| Crystal | Symmetry | Case | Method | Remark | Result |
|---|---|---|---|---|---|
| bixbyite indium(III) oxide | - | Mn_In, charge 0, spin 2, on the In site with 6 O at a mean 2.19 Å, about C2 symmetry, nucleus: In with 6 O at 2.10 to 2.23 Å, 3.87 Å from the atom with the most spin, mean of 2 alike | DD-PBE0 on HSE06 geometries | the sign means little, as η is near 1 | quadrupole coupling eQVzz/h of ¹¹⁵In 133 MHz |
| InGaZnO4 | P2/m | Si on Ga's site next to a vacancy of In, Ga and Zn ordered in rows, charge -1, spin 1/2, on the In site with 6 O at a mean 2.19 Å, about C1 symmetry, nucleus: In with 6 O at 2.09 to 2.26 Å, 2.24 Å from the atom with the most spin | DD-PBE0 on HSE06 geometries | - | quadrupole coupling eQVzz/h of ¹¹⁵In 153 MHz; net spin on the atom (in its Voronoi cell) -0.005 electrons |